Calculations on Y substituting for Lu in Sr2LuBiO6 [P21/c] (1 in 4) with r²SCAN yield a substitutional energy of 0.05 eV.